Calculated properties

LAK on r²SCAN geometries predicts that an O atom (bonded to 3 In; to 4 In without the defect; 2.46 Å from the defect) at an O vacancy holding one H (charge -1; as H on metal; the missing O was bonded to 4 In; nearest metals In at 2.0 Å, In at 2.2 Å, In at 2.3 Å, In at 2.6 Å and Zn at 3.5 Å) in In-Zn-O in the amorphous phase (In:Zn at. ratio 2:1) (remark: such values missed their lab check; a learned potential made the glass; it may ionize in a larger cell; metals trap two of the electrons, and in HSE06 such forms are almost never as stable as charge +1) has an electric quadrupole coupling constant C_Q of the O-17 nucleus of 3.99 MHz.
DFT-r2SCAN predicts that an O atom (bonded to 1 In and 2 Ga; 2.99 Å from the defect) at an O vacancy holding one H (charge +1; as H on metal; the missing O was bonded to 3 Ga; nearest metals Ga at 1.9 Å, Ga at 2.2 Å, Ga at 2.5 Å, Ga at 3.4 Å and Ga at 3.4 Å) in In-Ga-O in the amorphous phase (In:Ga at. ratio 1:5) (remark: such values missed their lab check; a learned potential made the glass; includes a lasting rearrangement of the glass; the sign means little, as η is near 1) has an electric quadrupole coupling constant C_Q of the O-17 nucleus of 4.39 MHz and a quadrupolar asymmetry of 0.91.
HSE06 on r²SCAN geometries predicts that an O atom (bonded to 2 In, 1 Ga and 1 Zn; 3.28 Å from the defect) at an O vacancy holding one H (charge +1; as H on metal; the missing O was bonded to 2 In and 2 Ga; nearest metals Ga at 1.8 Å, Ga at 2.1 Å, In at 2.5 Å, In at 2.6 Å and In at 3.6 Å) in In-Ga-Zn oxide (amorphous, 3:2:1 metal atomic ratio) (remark: such values missed their lab check; a learned potential made the glass; the sign means little, as η is near 1) has an electric quadrupole coupling constant C_Q of the O-17 nucleus of -2.45 MHz.
DFT-r2SCAN predicts that an O atom (bonded to 4 Zn at 1.93 to 2.49 Å) in amorphous In-Zn oxide (In:Zn = 1:5) (defect-free, quenched sample 3) (remark: such values missed their lab check; a learned potential made the glass) has an electric quadrupole coupling constant C_Q of the O-17 nucleus of 3.43 MHz and a quadrupolar asymmetry of 0.29.
HSE06 on r²SCAN geometries gives an O atom (bonded to 4 Zn; 2.59 Å from the defect) at an O vacancy holding one H (charge -1; as H on metal; the missing O was bonded to 1 In, 1 Ga and 2 Zn; nearest metals Zn at 1.9 Å, Zn at 2.0 Å, Ga at 2.0 Å, In at 2.2 Å and Zn at 2.8 Å) in In-Ga-Zn oxide (amorphous, 1:3:6 metal atomic ratio) (remark: such values missed their lab check; a learned potential made the glass; it may ionize in a larger cell; metals trap two of the electrons, and in HSE06 such forms are almost never as stable as charge +1; the sign means little, as η is near 1) an electric quadrupole coupling constant C_Q of the O-17 nucleus of 1.61 MHz.
HSE06 on r²SCAN geometries predicts that an O atom (bonded to 2 In and 1 Ga at 1.92 to 2.13 Å) in In-Ga-Zn oxide (amorphous, 10:1:1 metal atomic ratio) (melt-quench model no. 6, without defects) (remark: such values missed their lab check; a learned potential made the glass; the sign means little, as η is near 1) has an electric quadrupole coupling constant C_Q of the O-17 nucleus of 4.65 MHz.
LAK on r²SCAN geometries predicts that an O atom (bonded to 1 In and 3 Zn; 3.49 Å from the defect) (the lower in coupling of 2 such) at an O vacancy with one H 3.7 Å away (charge -1; as H on metal; the missing O was bonded to 2 In and 2 Zn; the metals nearest to the vacant site are Zn at 1.8 Å, In at 2.0 Å, Zn at 2.3 Å, In at 2.7 Å and In at 3.4 Å) in In-Ga-Zn oxide (amorphous, 5:1:6 metal atomic ratio) (remark: such values missed their lab check; a learned potential made the glass; it may ionize in a larger cell; metals trap two of the electrons, and in HSE06 such forms are almost never as stable as charge +1) has an electric quadrupole coupling constant C_Q of the O-17 nucleus of 1.40 MHz.
DFT-r2SCAN gives an O atom (bonded to 3 In and 1 Ga; 2.54 Å from the defect) at an O vacancy with one H 2.6 Å away (charge -1; as H on metal; the missing O was bonded to 3 In; the metals nearest to the vacant site are In at 1.7 Å, In at 1.8 Å, In at 2.3 Å, In at 3.1 Å and Ga at 3.4 Å) in In-Ga-Zn oxide (amorphous, 2:1:1 metal atomic ratio) (remark: such values missed their lab check; a learned potential made the glass; it may ionize in a larger cell; metals trap two of the electrons, and in HSE06 such forms are almost never as stable as charge +1) an electric quadrupole coupling constant C_Q of the O-17 nucleus of 1.91 MHz and a quadrupolar asymmetry of 0.70.
HSE06 on r²SCAN geometries gives an O atom (bonded to 2 In and 2 Zn; 2.70 Å from the defect) at interstitial H (charge -1; as H on metal; nearest metals In at 1.9 Å, In at 2.0 Å, In at 2.8 Å, Zn at 3.0 Å and In at 3.2 Å) in In-Zn-O in the amorphous phase (In:Zn at. ratio 5:1) (remark: such values missed their lab check; a learned potential made the glass; usually not the lowest form at this charge; includes a lasting rearrangement of the glass) an electric quadrupole coupling constant C_Q of the O-17 nucleus of -1.70 MHz.
HSE06 on r²SCAN geometries predicts that an O atom (bonded to 4 In at 2.12 to 2.21 Å) in In-Ga-O in the amorphous phase (In:Ga at. ratio 1:1) (melt-quench model no. 5, without defects) (remark: such values missed their lab check; a learned potential made the glass) has an electric quadrupole coupling constant C_Q of the O-17 nucleus of 1.56 MHz.
LAK on r²SCAN geometries predicts that an O atom (bonded to 2 Ga and 1 Zn; 3.18 Å from the defect) at an O vacancy holding one H (charge -1; as H on metal; the missing O was bonded to 2 Ga and 1 Zn; nearest metals Zn at 1.7 Å, Ga at 1.7 Å, Ga at 2.1 Å, Zn at 3.4 Å and Ga at 3.5 Å) in Ga-Zn-O in the amorphous phase (Ga:Zn at. ratio 1:1) (remark: such values missed their lab check; a learned potential made the glass; metals trap two of the electrons) has an electric quadrupole coupling constant C_Q of the O-17 nucleus of 3.04 MHz.
DFT-r2SCAN predicts that an O atom (bonded to 4 In; 3.71 Å from the defect) at interstitial H (charge +1; as a hydroxyl; nearest metals In at 2.6 Å, In at 2.6 Å, In at 2.6 Å, In at 2.8 Å and In at 3.2 Å) in In-Ga-O in the amorphous phase (In:Ga at. ratio 3:1) (remark: such values missed their lab check; a learned potential made the glass; includes a lasting rearrangement of the glass) has an electric quadrupole coupling constant C_Q of the O-17 nucleus of -1.29 MHz and a quadrupolar asymmetry of 0.71.
LAK on r²SCAN geometries predicts that an O atom (bonded to 1 In and 3 Ga; to 3 Ga without the defect; 3.64 Å from the defect) at an O vacancy holding one H (charge -1; as H on metal; the missing O was bonded to 2 In and 2 Ga; nearest metals In at 1.6 Å, In at 2.0 Å, Ga at 2.2 Å, Ga at 3.0 Å and Ga at 3.3 Å) in In-Ga-O in the amorphous phase (In:Ga at. ratio 2:1) (remark: such values missed their lab check; a learned potential made the glass; it may ionize in a larger cell; metals trap two of the electrons, and in HSE06 such forms are almost never as stable as charge +1; includes a lasting rearrangement of the glass) has an electric quadrupole coupling constant C_Q of the O-17 nucleus of -3.22 MHz.
DFT-r2SCAN gives an O atom (bonded to 1 In, 1 Ga and 1 Zn; 3.60 Å from the defect) at an O vacancy (charge 0; the missing O was bonded to 1 In, 1 Ga and 1 Zn; nearest metals Ga at 1.7 Å, In at 1.8 Å, Zn at 1.9 Å, Ga at 3.7 Å and In at 4.0 Å) in amorphous In-Ga-Zn oxide (In:Ga:Zn = 1:2:1) (remark: such values missed their lab check; a learned potential made the glass) an electric quadrupole coupling constant C_Q of the O-17 nucleus of 5.35 MHz and a quadrupolar asymmetry of 0.07.
HSE06 on r²SCAN geometries gives an O atom (bonded to 3 In; 3.78 Å from the defect) at an O vacancy (charge +2; the missing O was bonded to 3 In and 1 Zn; nearest metals In at 2.0 Å, Zn at 2.3 Å, In at 2.4 Å, In at 2.7 Å and In at 3.5 Å) in In-Zn-O in the amorphous phase (In:Zn at. ratio 1:3) (remark: such values missed their lab check; a learned potential made the glass; includes a lasting rearrangement of the glass; the sign means little, as η is near 1) an electric quadrupole coupling constant C_Q of the O-17 nucleus of 3.54 MHz.
DFT-r2SCAN predicts that an O atom (bonded to 1 In, 1 Ga and 2 Zn; 2.78 Å from the defect) at an O vacancy holding one H (charge -1; as H on metal; the missing O was bonded to 1 In and 2 Zn; nearest metals Zn at 1.6 Å, Zn at 1.8 Å, In at 1.8 Å, In at 2.8 Å and Zn at 2.8 Å) in amorphous In-Ga-Zn oxide (In:Ga:Zn = 1:1:4) (remark: such values missed their lab check; a learned potential made the glass; metals trap two of the electrons, and in HSE06 such forms are almost never as stable as charge +1) has an electric quadrupole coupling constant C_Q of the O-17 nucleus of 3.10 MHz and a quadrupolar asymmetry of 0.73.